DFT results

Compound, System, Method, Remark, Result
reaction Ir(EtCp)(CO)2* → Ir(cyclo[C(CHCH3)CHCHCHCH])(CO)2* + H* on Ir(111) precovered with 1.9 (EtCp) per nm², 1.61 nm² surface supercell, rev-vdW-DF2, this method missed its lab check on clean surfaces' barriers, "ETS relative to the gas-phase reactant -2.50 eV; transition-state destabilisation relative to the clean surface, both energies referenced to the gas (positive = less stable) 0.56 eV"
CH3OH(a) → CH3(a) + OH(a) on Ru(10-15) precovered with 5.9 × 10¹⁴ C2H5/cm², 1.35 nm² surface supercell, RPBE//rev-vdW-DF2, the layer has a lower arrangement that the search missed; the search may have missed a lower arrangement of the layer, ETS relative to the gas-phase reactant 2.53 eV